First-principles data

When orthorhombic FeCoZnSi [Pmma, No. 51] (2/2 superlattice) is calculated with PBEsol, the average distance from Co to its 13 nearest neighbors is 2.532 Å.